DFT results

- BaRhNp2S4 (space group Cmcm): DFT-r2SCAN magnetic moment per atom 0.00 Bohr magnetons per atom